Calculated properties

Compound, Space group, Case, Theory, Result
Ta2Co3Ir3, Im-3m, -, r²SCAN, maximum atomic magnetic moment μ_max 1.25 μB; saturation magnetisation μ_0M_s 0.28 T; Fermi-level spin polarization magnitude 51 %; min(E_non-FM) − E_FM 6 meV per magnetic atom
MnTi3O8, P-4m2, -, HSE, calculated smallest direct gap 1.94 eV; ρ 4.10 g/cm³; E_hull (compound itself excluded from the hull) 28 meV atom⁻¹
Mg2WO5, Cmcm, -, r²SCAN, E_f -2.7 eV per atom
Na3GaSiO5, Pna2_1, -, r²SCAN, E_ST(h⁺) 1.03 eV; separation between the STH level and the top of the valence band 2.31 eV
LaAsO4, I4_1/amd, -, r²SCAN, compression modulus 117 GPa
KLaHf2Te2O12, Pc, -, r²SCAN, E_f -2.5 eV per atom
LaIr3O6, C2/m, -, r²SCAN, volume per atom 14 Å^3/atom
β-MoGe2, I4/mmm, (001) surface, r2SCAN+rVV10, surface energy 1.8 J m⁻²